First-principles data

Br trapped at a vacancy of Ta in TaN [P-62m] (the lowest of the inequivalent Ta sites, Br next to 6 N and 1 Ta) was studied in r2SCAN, where its minimum Br-N distance equals 2.39 angstrom, its minimum Br-Ta distance equals 2.40 angstrom and its Br–vacancy distance (vacancy on the nearest ideal Ta site) equals 0.68 angstrom.